When an In atom (with a share of the trapped electrons; neighbours O at 2.04, 2.14, 2.32 and 2.46 Å; nearest metal In at 2.84 Å; 3.39 Å from the defect) at interstitial H (charge -1; as a hydroxyl; nearest metals Ga at 2.3 Å, Ga at 2.3 Å, Zn at 2.4 Å, Zn at 2.5 Å and In at 3.2 Å) in amorphous InGaZnO4 (cooled at 270 K/ps) is calculated with r2SCAN ΔSCF (remark: not checked against measurements; a learned potential made the glass; metals trap two of the electrons, and in HSE06 such forms are almost never as stable as charge +1; includes a lasting rearrangement of the glass; without the cell's charged background, about 0.2 eV higher per unit of positive charge), the In 3d core-level binding energy shift relative to the In average in the defect-free film is -0.36 eV.
We ran HSE06 ΔSCF on r2SCAN geometries on the nearest metal to an H on metal at an O vacancy holding one H (charge +1) in amorphous phase of In-Ga-Zn-O with 3:1:1 cation stoichiometry (remark: not checked against measurements; a learned potential made the glass; without the cell's charged background, about 0.2 eV higher per unit of positive charge; some sites include a lasting rearrangement of the glass) and found that its In 3d ⟨ΔE<sub>b</sub>⟩ over 5 In sites (zero at the mean In binding energy of the film without defects) is 0.11 eV, its lower end of the range of In 3d binding-energy shifts ΔE<sub>b</sub> at 5 In sites (zero at the In mean of the film without defects) is -0.17 eV and its highest In 3d core-level shift among 5 In sites, relative to the mean In 3d binding energy of the defect-free film is 0.30 eV.